Ag1 Br1 Cl5 Cs2 In1 (I4mm, no. 107) | PBEsol (remark: doubtful) | static permittivity: 10.5
ordered Mg0.2Zn0.8S (Imm2, no. 44) | PBEsol | static permittivity: 8.5
F8 Sn1 Ti1 (Cmmm, no. 65) | PBE+D3(BJ) | static permittivity: 18.9
Zr2GeSiO8 (Pm) | PBEsol | static permittivity: 23.5